Crystal, Case, Theory, Remark, "Energy of the oxygen vacancy filling reaction with half a molecule of F₂ (defect charge 0 unfilled and +1 filled, Fermi level at the conduction band minimum, negative if favoured) [eV]", "Energy of the oxygen vacancy filling reaction with half a molecule of F₂ (defect charge +2 unfilled and +1 filled, Fermi level at the conduction band minimum, negative if favoured) [eV]"
F_O in low-density a-InGaZnO₄ (5.53 g/cm³), averaged across sites, HSE06, a learned potential made the glass; not checked against measurements, -4.27, -4.58